Simulation summary

Compound  Symmetry  Method  Remark  B5N2P2As–B5N2Sb2As mixing energy (Cm endmembers as reference) [meV per atom]
B5N2SbPAs  Cm  DFT-PBEsol  doubtful: the cell and its end members may not have kept one structure  12.29